Q: What does r²SCAN give for KY2CCl2 (space group P63/mmc)?
A: The rigidity modulus is 37 GPa and the elastic modulus (E) is 92 GPa.

Q: What does r²SCAN give for Y₅C₃ (space group #166)?
A: The rigidity modulus is 36 GPa and the elastic modulus (E) is 91 GPa.